{"compound": "1T-PtS2", "method": "r2SCAN+rVV10", "calculated direct band gap [eV]": 1.018}
{"compound": "rhombohedral GdScTe2", "space_group": "#166", "system": "uniaxial ε_[1-100] = +1.6%, ε_⊥ = 0", "method": "GGA-PBEsol", "mean Fermi speed [10⁵ m/s]": 2.855, "largest single-site spin moment (m_max) [μ_B]": 6.670, "strain energy E_s [meV/atom]": 1.988, "uniaxial stress (tension positive) [GPa]": 1.549}
{"compound": "ReMoO6", "system": "isolated sheet", "method": "GGA-PBE", "remark": "doubtful", "work function Φ [eV]": 6.06}
{"compound": "rhombohedral MgTiO3", "space_group": "#160", "method": "WC", "average electron effective mass [m₀]": 0.44}
{"compound": "HfNbGe2O8", "space_group": "I-4m2", "method": "optB88-vdW", "remark": "doubtful: it includes the strain energy of another functional's geometry", "heat of formation [eV atom⁻¹]": -2.51}
{"compound": "hexagonal SrGa2", "space_group": "#191", "method": "GGA-PBEsol", "volume [A^3/atom]": 25.1}
{"compound": "KCoF3", "space_group": "P4/mmm", "system": "at 3 GPa", "method": "r²SCAN", "remark": "doubtful: the run may have ended in a false, metastable or unconverged electronic or spin state", "lattice parameter a [Å]": 3.978, "cell parameter along the c axis [Å]": 4.017}
{"compound": "rhombohedral Cr2AlNbSe6", "space_group": "#146", "method": "HSE", "largest single-site spin moment (m_max) [μ_B]": 3.027}
{"compound": "orthorhombic ordered Zr0.5Ti0.5Si2", "space_group": "#22", "system": "+1% strain applied along the [001] axis", "method": "PET-MAD-S 1.6 (machine-learned potential)", "strain energy E_s [meV/atom]": 1.198, "uniaxial stress (tension positive) [GPa]": 2.525}
{"compound": "cubic VSe", "space_group": "#225", "system": "NaCl-type starting structure", "method": "GGA-PBE", "remark": "not the ground state", "net spin moment [μ_B/atom]": 1.39}
{"compound": "Hf5TiN6", "space_group": "P4/mmm", "method": "HSE", "calculated electronic band gap [eV]": 0.00}
{"compound": "hexagonal Cr2Se3O9", "space_group": "#176", "method": "PBE+U", "heat of formation [eV atom⁻¹]": -1.64}
{"compound": "AlBAs2", "system": "isolated sheet, constrained to the AlBP2 lattice", "method": "r²SCAN", "E_vac − E_VBM [eV]": 5.07}
{"compound": "wurtzite MgTe", "method": "r²SCAN", "calculated direct band gap [eV]": 3.179, "observed": "band gap 3.49 eV (β, wurtzite, direct)"}
{"compound": "cubic ordered Ba0.5Sr0.5TiO3", "space_group": "#225", "system": "biaxial ε_∥ = +1.5%, (001) plane", "method": "WC", "calculated electronic band gap [eV]": 1.68, "observed": "Ba0.5Sr0.5TiO3 (alloy, Pm-3m): optical gap 3.05 eV (film, spin-coated at 5500 rpm on Si(100), annealed 850 C, reflectance Tauc plot)"}
{"compound": "MoSeTe", "space_group": "Pmmn", "method": "DFT-LDA", "remark": "doubtful", "average electron effective mass [m₀]": 0.76}